Q: What does RPBE ΔSCF on r2SCAN+rVV10 geometries give for a surface W atom (bonded to H and 10 W; level with the adsorbate-free surface's top heavy atom; one of 2 alike) beside reacted trisilylamine (split into H8NSi3 (on W) and H (on W)) on adsorbate-free W(110) (areal coverage of 0.88 per square nanometer) (remark: its lab check passed, but had no case like this; other products may be lower)?
A: The W 4f7/2 core-electron binding energy (CEBE) from E$_F$ on a scale anchored to one measured line is 31.21 eV and the ΔE$_B$(W 4f7/2) relative to the substrate line is -0.18 eV.